First-principles data

W segregated at the Σ9 (114)[1-10] symmetric tilt grain boundary in fcc Ir, most stable site, one solute atom per 1.25 nm² / r2SCAN / r_min(W–Ir) measured from the solute 2.66 angstrom / q_Bader of the W solute 1.37 e / Voronoi cell volume of the W solute 15.0 Å3